Computed values

Q: What does AFQMC give for 3R-silver indium oxide?
A: The cohesive energy is 3.997 eV/atom.

Q: What does PBEsol give for AgCuAl2O4 (P-6m2)?
A: The static dielectric constant is 10.1.